Computed values

| formula | case | theory | remark | NQCC C_Q for ¹⁷O [MHz] |
|---|---|---|---|---|
| amorphous InGaZnO4 | O atom (bonded to 1 In and 2 Zn at 1.90 to 2.05 Å), defect-free, quenched sample 3 | HSE06 on r2SCAN geometries | such values missed their lab check; a learned potential made the glass | 5.23 |